First-principles data

Within PBEsol+D3, NaAg3C2O6 (P-3m1, #164) (remark: doubtful: the cell and its end members may not have kept one structure) is found to have an energy of mixing from Na2CO3 and Ag2CO3 in the P63/mmc structure of -9.488 meV/atom.